Simulation summary

We ran PET-OMAD-S (machine-learned potential) on Mg2ScPd3 [P4/mmm, No. 123] (+1.5% [110] uniaxial strain) and found that its mean atomic volume is 16.3 Å3/atom. When Sn2Ge3C [Imm2, No. 44] is calculated with hybrid DFT (HSE06), the mean density of states in a window of roughly ±0.2 eV centred on E_F is 0.072 states/eV per atom, the shear modulus (VRH average) is 48.07 GPa, the E_VRH is 118.4 GPa, the Poisson's ratio from the Hill-averaged bulk and shear moduli is 0.231, the longitudinal acoustic velocity (polycrystalline average) is 4.832 km s⁻¹ and the transverse sound velocity v_t of the polycrystalline aggregate is 2.858 km s⁻¹.